DFT results

MVS run on AgNi3Cu2 [P-3m1, no. 164], on the lattice of CoNi3Cu2 finished: net magnetic moment = 0.26 μB per atom
DFT-r2SCAN run on W3VCrN5 [R3m, no. 160] (remark: not the ground state) finished: net magnetic moment = 0.49 μB per atom
PBEsol+SOC run on Cr3FeCo4 [I4/mmm] (remark: doubtful) finished: net magnetic moment = 0.21 μB per atom
DFT-HSE06 run on corundum-type V2O3 [R-3c], +1% biaxial strain in the (11-20) plane, other dimensions held finished: net magnetic moment = 0.80 μB per atom
DFT-r2SCAN run on NaPrRuH6 [P4/nmm, no. 129] finished: net magnetic moment = 0.22 μB per atom
DFT (LDA) run on Na2ScCrSe4 [P2/m, no. 10], spins parallel finished: net magnetic moment = 0.38 μB per atom
rev-vdW-DF2 run on Fe2AsI [R3m, no. 160], at 3 GPa finished: net magnetic moment = 0.49 μB per atom
MS0 run on UPt2In [Fm-3m, no. 225] (remark: not the ground state) finished: net magnetic moment = 0.42 μB per atom